Within PBEsol, a Li-for-Ag substitution (Li(Ag)) in L12 InAg3 (1-in-24 replacement) (remark: doubtful) is found to have a density of states within about 0.4 eV of the Fermi level of 0.312 states/eV per atom.

A neutral Ge monovacancy (V(Ge)) (site 1 of 3) in Zn3PtSr2Ge4 (space group P-4m2) (simulation box of 30 atoms) was studied in r2SCAN, where its density of states within about 0.4 eV of the Fermi level equals 0.320 states/eV per atom.